Computed values

the Σ51 (551)[1-10] symmetric tilt grain boundary in rock-salt TiC by r²SCAN + Landauer transport (remark: this method missed its lab check on pure metals' clean boundaries) => AR 8.69 fΩ m², R̄ 73.7 %, ballistic Landauer conductance per unit area 0.08481 ×10¹⁵ S/m²
fcc Cu(110) roughened by a two-layer-high mound of about one monolayer of its own atoms, A = 108 Å² per surface cell by LAK + Boltzmann transport (remark: the same calculation in r2SCAN missed its lab check) => drift-momentum loss fraction 1 − p on electron scattering (specular = 0) 0.507, excess resistivity × film thickness per surface, thick-film limit, mean over current directions 6.68 μΩ cm nm, (ρ − ρ_bulk)·d per surface of a thick film, current parallel to [1-10] 4.78 μΩ cm nm, (ρ − ρ_bulk)·d per surface of a thick film, current parallel to [001] 8.61 μΩ cm nm
dissociative electron attachment to gas-phase RuI₄ yielding I⁻ and RuI₃ by PBE0-D3(BJ)//ωB97X-D3(BJ) (remark: not checked against measurements; the double hybrid and the other functionals disagree) => thermodynamic threshold energy at 0 K -1.22 eV
amorphous multicomponent oxide with In, Ga and Zn cations in a mole ratio of 2:1:1, In atom (with a share of the trapped electrons; neighbours O at 2.16, 2.27, 2.35 and 2.45 Å; nearest metal In at 2.91 Å; 2.9 Å from the defect) at interstitial H (charge -1; as a hydroxyl; nearest metals Zn at 2.4 Å, Ga at 2.9 Å, In at 2.9 Å, In at 2.9 Å and In at 3.0 Å) by HSE06 ΔSCF on r²SCAN geometries (remark: not checked against measurements; a learned potential made the glass; it may ionize in a larger cell; metals trap two of the electrons, and in HSE06 such forms are almost never as stable as charge +1; without the cell's charged background, about 0.2 eV higher per unit of positive charge) => XPS chemical shift ΔEb of the In 3d level relative to its mean in the defect-free film -0.36 eV